Ta4B3 (R3m) by PET-OMAD-S (machine-learned potential) => ΔEf -0.51 eV/atom
lead cadmium sulfide (Pb3CdS4) (R-3m, no. 166), (0001) in-plane biaxial strain of +1% by LDA => cell volume per atom 23.4 Å3/atom
Mn (Im-3m) by PBEsol (remark: not the ground state) => net spin moment 0.76 μB/atom
SnZn2GeN4 (Pc, no. 7), +2% uniaxial deformation along [100] by PBEsol => calculated direct gap Eg,dir 0.653 eV